Simulation summary

Q: What does PBEsol give for 6H-ZnS (P63mc) (-0.8% biaxial strain in the (0001) plane)?
A: The E_strained − E_unstrained is 1.372 meV/atom and the average in-plane stress (tensile positive) is -1.319 GPa.

Q: What does PET-OMat-S+D3(BJ) (machine-learned potential) give for dibismuth tritelluride (R-3m, #166) (+2% isotropic strain within the (0001) plane)?
A: The E_strained − E_unstrained is 4.397 meV/atom and the average in-plane stress (tensile positive) is 1.047 GPa.

Q: What does PBEsol give for a free-standing 2D crystal of GST-124 (both in-plane lattice constants changed by -0.75%)?
A: The E_strained − E_unstrained is 0.974 meV/atom and the mean in-plane 2D stress (positive = tensile) is -0.919 N/m.

Task: estimate the PET-OMat-S+D3(BJ) (machine-learned potential) result for alpha-gallium(III) phosphate (+3.6% isotropic strain within the (0001) plane).
Answer: E_strained − E_unstrained 6.990 meV/atom and average in-plane stress (tensile positive) 2.290 GPa

Task: estimate the PW91 result for a free-standing 2D crystal of cadmium diiodide (both in-plane lattice constants changed by -1%).
Answer: E_strained − E_unstrained 1.340 meV/atom and mean in-plane 2D stress (positive = tensile) -0.359 N/m

Task: estimate the PBEsol result for ordered Ba0.5Sr0.5TiO3 (P4mm, #99) (+3% isotropic strain within the (001) plane).
Answer: E_strained − E_unstrained 20.99 meV/atom and average in-plane stress (tensile positive) 9.139 GPa

Q: What does PBEsol give for ordered W0.5Mo0.5O3 (P21, #4) (under biaxial strain of +2.4% in the (001) plane, other dimensions fixed)?
A: The E_strained − E_unstrained is 8.566 meV/atom and the average in-plane stress (tensile positive) is 4.348 GPa.

Task: estimate the LAK result for PbSn4Se5 (I4/mmm, #139) (+0.8% isotropic strain within the (001) plane).
Answer: E_strained − E_unstrained 1.291 meV/atom and average in-plane stress (tensile positive) 0.851 GPa

Task: estimate the PET-OMat-S (machine-learned potential) result for TaMoCo2 (Cmmm, #65) (under +1.2% shear between [001] and [100]).
Answer: E_strained − E_unstrained 0.106 meV/atom and shear stress 0.213 GPa

Q: What does MEAM (force field) give for titanium(III) nitride (+2% isotropic strain within the (001) plane)?
A: The E_strained − E_unstrained is 15.61 meV/atom and the average in-plane stress (tensile positive) is 12.52 GPa.

Task: estimate the PET-OMAD-S (machine-learned potential) result for Y2GeSiO7 (C2/m) (-3% uniaxial strain along [100], other dimensions held).
Answer: E_strained − E_unstrained 8.543 meV/atom and axial stress under uniaxial loading (tensile positive) -6.881 GPa

Q: What does rigid-ion Morse (force field) give for ordered Mg0.5Zn0.5O (Cm, #8) ([010] axis strained uniaxially by +4.5%)?
A: The E_strained − E_unstrained is 5.221 meV/atom and the axial stress under uniaxial loading (tensile positive) is 2.792 GPa.

Q: What does PBE+D3(BJ) give for ordered W0.5Mo0.5Se2 (Pmma, #51) (+3% isotropic strain within the (100) plane)?
A: The E_strained − E_unstrained is 23.27 meV/atom and the average in-plane stress (tensile positive) is 6.083 GPa.

Task: estimate the Stillinger-Weber (force field) result for ordered CdS0.5Se0.5 (P-4m2, #115) (-1.5% isotropic strain within the (110) plane).
Answer: E_strained − E_unstrained 4.027 meV/atom and average in-plane stress (tensile positive) -1.663 GPa

Q: What does PBEsol give for SnGe2Te3 (P-3m1, #164) ([11-20] axis strained uniaxially by +4.5%)?
A: The E_strained − E_unstrained is 12.25 meV/atom and the axial stress under uniaxial loading (tensile positive) is 3.168 GPa.

Task: estimate the LAK result for ordered Hf0.5Zr0.5O2 (P-4m2, #115) (under biaxial strain of +3% in the (100) plane, other dimensions fixed).
Answer: E_strained − E_unstrained 20.03 meV/atom and average in-plane stress (tensile positive) 9.245 GPa